Calculated properties

RuIrTe6 (P-1, no. 2)
functional: r²SCAN+rVV10
mean interband ε2 from 800 to 2500 nm: 23

Ba3Pt4Ga2 (C2/m, no. 12)
functional: r2SCAN
mean interband ε2 from 800 to 2500 nm: 26

La2RhIrAs2O2 (P-4m2, no. 115)
functional: r2SCAN
mean interband ε2 from 800 to 2500 nm: 6.1

Zr4ZnGaN2 (P-6m2)
functional: r2SCAN
mean interband ε2 from 800 to 2500 nm: 37

Ir5Sn6Bi (I4mm, no. 107)
functional: r2SCAN
mean interband ε2 from 800 to 2500 nm: 24

Sc2ZnAl3 (Pmm2)
functional: r2SCAN
mean interband ε2 from 800 to 2500 nm: 29

MoNiP (Pnma, no. 62)
functional: r2SCAN
mean interband ε2 from 800 to 2500 nm: 33

Y3Ru3Ge2Si (P-62m)
functional: r2SCAN
mean interband ε2 from 800 to 2500 nm: 24

RuRhSn4 (I4/mcm, no. 140)
functional: r2SCAN
mean interband ε2 from 800 to 2500 nm: 29

La4SnAs2Te (P2/m)
functional: r²SCAN+rVV10
mean interband ε2 from 800 to 2500 nm: 15

Sc4O3N (Pm-3m, no. 221)
functional: r2SCAN
mean interband ε2 from 800 to 2500 nm: 6.4

LaYbOs2Si2 (P4mm)
functional: r2SCAN
mean interband ε2 from 800 to 2500 nm: 23

ZrMn2Al5 (I4/mmm, no. 139)
functional: r2SCAN
mean interband ε2 from 800 to 2500 nm: 33

Sc2Ga2Al3 (C2/m, no. 12)
functional: r2SCAN
mean interband ε2 from 800 to 2500 nm: 39

HfPd5In2 (I4/mmm, no. 139)
functional: r2SCAN
mean interband ε2 from 800 to 2500 nm: 25

Y3Cu4Ge2Si2 (Immm, no. 71)
functional: r2SCAN
mean interband ε2 from 800 to 2500 nm: 19